Gd2CrO6 [I-42m] was studied in r²SCAN (remark: doubtful), where its conduction-band effective mass equals 1.55 m_0. Within rSCAN, RbKNaSb [P63mc] is found to have a V/N of 40 Å3/atom. Mg2TiSiN4 [Pmn21] was studied in HSE, where its theoretical E_g equals 4.1 eV. Within r²SCAN, Mg4PdAg2 [R-3m] is found to have an enthalpy of formation of -0.3 eV atom⁻¹.